Compound & Symmetry & Case & Theory & Remark & Total energy with respect to the P4/mmm structure [meV atom⁻¹] \\
\hline
InNb$_{3}$ & Cmmm & - & WC & doubtful: it includes the strain energy of another functional's geometry & 67.45 \\
RhTa & P2/m & - & HSE06 & doubtful: it includes the strain energy of another functional's geometry & 21.41 \\
SSeSr$_{2}$ & R$\bar{3}$m & - & r2SCAN & - & -8.14 \\
Mg3BN3 & P4/mmm & started as Pmmm & RPA@r²SCAN & - & 0.01 \\